Sc7As4Te3 (space group R-3m), (10-14) surface by PBEsol -> surface energy 1.00 J/m2
Na1 O3 V1(01-15) surface (space group R3c, no. 161) by r²SCAN+rVV10 -> surface energy 0.79 J/m2
As2 Ga2 Na1(01-18) surface (space group R-3m, no. 166) by r2SCAN -> surface energy 0.38 J/m2
BeAl2Ta2O9 (space group Cc), (20-1) surface by r2SCAN -> surface energy 1.10 J/m2